Simulation summary

## BaAu4Al4 (P42/nmc)
r2SCAN results
width of the hyperbolic region: 0.00 eV
average interband ε₂ between 800 and 2500 nm: 43

## N₂NbOY (Pmc2₁)
r2SCAN results
mh* (∥ c): 1.6 m_e
a-axis hole mass mh,a: 2.0 m_e
hole eff. mass (b direction): 6.2 m_e

## IrZn2Ge (P63/mmc)
r2SCAN results
volume: 15.4 Å³ per atom

## C₂₈H₁₈N₄O₂ (P-1)
r2SCAN+rVV10 results
average net Bader charge per C atom: 0.22 e
average net Bader charge per H atom: 0.07 e
average net Bader charge per O atom: -1.16 e
average net Bader charge per N atom: -1.26 e

## CaO₈P₂V₂ (C2/c)
r2SCAN+U results
E_form: -2.69 eV atom⁻¹

## Ir₂NbPt (P4/mmm)
r2SCAN results
unscreened free-electron (Drude) plasma energy: 5.06 eV
smallest principal Drude plasma energy ħω_p: 4.98 eV
lowest bulk plasmon energy: 13.33 eV
percentage of solar radiation absorbed by an opaque slab: 39 %
VLT (10 nm film): 8 %
width of the hyperbolic region: 0.00 eV

## AuRhZr₂ (P4/mmm)
r2SCAN results
L* (CIELAB colour): 77
color coordinate a*: 5
b* value: 19
metric chroma C*ab: 19

## Ni₅Si₂Sr (Immm)
r2SCAN results
C44: 41.3 GPa
C55: 87.4 GPa
C66: 71.6 GPa

## Cu3In (P63/mmc)
r2SCAN results
B0: 124 GPa

## SrAgAsO4 (Cmcm)
r2SCAN results
me* (DOS): 0.39 m_e
NC (300 K): 6.1e+18 per cm³
energy separation to the next conduction band: 2.51 eV
effective mass of a hole (m*h): 1.7 m_e
density-of-states mass md* for holes: 3.8 m_e
NV (300 K): 1.9e+20 per cm³

## Ca₃Mg₂Zn₂ (C2/m)
r2SCAN results
D(EF): 0.64 per eV per atom

## Cl₂OU (Pbam)
r2SCAN+U results
electron mass parallel to the c-axis: 15 m_e

## Ge₂InLaMg (P3m1)
r2SCAN results
ratio of bulk modulus to shear modulus: 1.41
longitudinal sound velocity: 4.65 km s⁻¹
vt: 2.81 km s⁻¹
mean sound speed: 3.11 km s⁻¹
Debye temperature TD: 315 K
κL,min: 0.66 W m⁻¹ K⁻¹

## NdCo2B2 (I4/mmm)
r2SCAN results
Nd 5d contribution to N(EF) in states per eV per Nd atom: 0.55
Co 3d contribution to N(EF) in states per eV per Co atom: 0.41
B 2p contribution to N(EF) in states per eV per B atom: 0.16

## Mn₂TiV (Fm-3m)
r2SCAN results
interband contribution to ε2 at 0.5 eV: 36
interband contribution to ε2 at 0.75 eV: 45
interband contribution to ε2 at 1 eV: 45
interband contribution to ε2 at 1.25 eV: 34
interband contribution to ε2 at 1.5 eV: 28
interband contribution to ε2 at 2 eV: 20

## Au₂CuHf (Pmmn)
r2SCAN results
average net Bader charge per Hf atom: 1.89 e
average net Bader charge per Cu atom: 0.00 e
average net Bader charge per Au atom: -0.94 e